Calculated properties

Task: estimate the r2SCAN+rVV10 result for Se6Tl2Y2Zr [C2/m, no. 12].
Answer: mean Bader atomic volume of thallium 31.3 Å3, mean Bader atomic volume of yttrium 15.1 Å3, mean Bader atomic volume of zirconium 13.6 Å3 and mean Bader atomic volume of selenium 35.2 Å3

Task: estimate the r2SCAN result for AlCo2Fe [P4/mmm, no. 123] (remark: metallic, and in good metals electrons carry most of the heat).
Answer: PBEsol Wiedemann-Franz electronic thermal conductivity κel at 300 K 81 W/mK, bulk-to-shear modulus ratio 1.68, speed of longitudinal sound waves 7.04 km s⁻¹, transverse sound velocity 4.06 km s⁻¹, average speed of sound 4.51 km s⁻¹, T_Debye 597 K and lower limit of lattice thermal conductivity 1.7 W/mK

Task: estimate the r2SCAN result for CaYRh2As2 [P-3m1].
Answer: mean Bader atomic volume of calcium 13.8 Å3, mean Bader atomic volume of yttrium 15.1 Å3, mean Bader atomic volume of rhodium 23.4 Å3 and mean Bader atomic volume of arsenic 23.3 Å3

Task: estimate the r2SCAN result for K4O12Zr5 [P-3m1, no. 164].
Answer: electron effective mass m* 1.90 m₀